First-principles data

Formula	Symmetry	System	Theory	Ionization energy [eV]
LiZn2GaS4	I-42m	(102) surface	r²SCAN	6.2